At the LAK on r2SCAN geometries level, a Zn atom (neighbours O at 1.89, 1.94, 2.07, 2.19 and 2.37 Å; nearest metal Ga at 2.92 Å; 3.93 Å from the defect) at interstitial H (charge 0; as H on metal; nearest metals Zn at 1.7 Å, Zn at 1.8 Å, Ga at 3.1 Å, Zn at 3.4 Å and Ga at 3.6 Å) in low-density a-InGaZnO4 (ρ = 5.53 g/cm³) (remark: a learned potential made the glass; the structure isn't a minimum in HSE06; this form is never the stable one in HSE06) shows a spin-up minus spin-down s-electron count in the atomic PAW sphere of -0.003 electrons, a spin-up minus spin-down p occupancy of the atom's PAW sphere of -0.001 electrons and a spin-up minus spin-down d occupation in the atom's PAW sphere of 0.019 electrons. According to r2SCAN meta-GGA, a Ga atom (neighbours O at 1.81, 1.83 and 1.86 Å; nearest metal Zn at 2.82 Å; 1.77 Å from the defect) with the most spin in its sphere at an O vacancy (charge +1; the missing O was bonded to 2 Ga and 1 Zn; nearest metals Ga at 1.8 Å, Ga at 1.8 Å, Zn at 2.1 Å, Ga at 2.9 Å and Zn at 3.5 Å) in amorphous phase of In-Ga-Zn-O with 1:3:2 cation stoichiometry (remark: a learned potential made the glass; this form is never the stable one in HSE06) has a spin-up minus spin-down s-electron count in the atomic PAW sphere of 0.051 electrons, a spin-up minus spin-down p occupancy of the atom's PAW sphere of 0.078 electrons and a spin-up minus spin-down d occupation in the atom's PAW sphere of 0.009 electrons. According to HSE06 on r2SCAN geometries, a Ga atom (neighbours O at 1.80, 1.82, 1.84 and 1.88 Å; nearest metal Ga at 3.01 Å; 4.89 Å from the defect) at an O vacancy (charge +1; the missing O was bonded to 3 Ga; nearest metals Ga at 1.8 Å, Ga at 2.1 Å, Ga at 2.6 Å, Ga at 3.1 Å and Ga at 3.1 Å) in amorphous Ga-Zn oxide (Ga:Zn = 5:1) (remark: a learned potential made the glass; this form is never the stable one in HSE06) has a spin-up minus spin-down s-electron count in the atomic PAW sphere of 0.001 electrons, a spin-up minus spin-down p occupancy of the atom's PAW sphere of 0.001 electrons and a spin-up minus spin-down d occupation in the atom's PAW sphere of 0.001 electrons. According to r2SCAN meta-GGA, an H atom (neighbours Ga at 1.68 Å (which has 4 O), Ga at 2.00 Å (4 O); nearest O at 2.48 and 2.52 Å) at an O vacancy holding one H (charge 0; as H on metal; the missing O was bonded to 3 Ga; nearest metals Ga at 1.8 Å, Ga at 2.0 Å, Ga at 2.6 Å, Ga at 2.7 Å and Ga at 3.0 Å) in amorphous Ga2O3 (remark: a learned potential made the glass; it may ionize in a larger cell; this form is never the stable one in HSE06) has a spin-up minus spin-down s-electron count in the atomic PAW sphere of 0.003 electrons. According to r2SCAN meta-GGA, an In atom (neighbours O at 2.08, 2.15, 2.17, 2.19, 2.21 and 2.28 Å; nearest metal Ga at 3.00 Å; 4.9 Å from the defect) at an O vacancy (charge +1; the missing O was bonded to 1 In, 1 Ga and 1 Zn; nearest metals Ga at 1.9 Å, In at 2.1 Å, Zn at 2.1 Å, Zn at 3.4 Å and Ga at 3.5 Å) in amorphous In-Ga-Zn oxide (In:Ga:Zn = 1:2:1) (remark: a learned potential made the glass; this form is never the stable one in HSE06) has a spin-up minus spin-down s-electron count in the atomic PAW sphere of 0.004 electrons, a spin-up minus spin-down p occupancy of the atom's PAW sphere of 0.003 electrons and a spin-up minus spin-down d occupation in the atom's PAW sphere of 0.002 electrons.